First-principles data

When an F atom (in F2N; bonded to N; one of 2 alike) of reacted NF3 (split into CH3F2N (with CH3 from the slab, with no bond to the surface) and F (on Si)) on α-cristobalite SiO2(101) surface with 2.4 OSi(CH3)3 and 2.4 OH groups per nm² (at a coverage of 0.61/nm²) is calculated with r2SCAN on r2SCAN+rVV10 geometries (remark: one of several forms of this termination; other products may be lower), the ground-state q_Bader(F) is -0.37 e, the Bader atomic charge q(F) in the core-hole final state, hole charge counted is 0.17 e and the core-hole-induced increase in the adsorbate's Bader electron count (overestimates CT) is 0.26.